compound; system; functional; remark; ⁴⁷Ti principal hyperfine coupling constant (smallest in magnitude) [MHz]; principal value of A(⁴⁷Ti) with the second-largest magnitude [MHz]; principal titanium-47 hyperfine parameter of greatest magnitude [MHz]; core spin-polarisation contribution to the ⁴⁷Ti Fermi contact term [MHz]
anatase (TiO₂); substitutional Cu on the Ti site (CuTi), charge +1, spin 2, about Cs symmetry, nucleus: Ti with 6 O at 1.84 to 2.28 Å, 3.32 Å from the atom with the most spin; hybrid DFT (HSE06); "hardly checked against measurements for such a metal; a lower, rearranged state exists"; 1.61; 1.74; 1.88; -0.47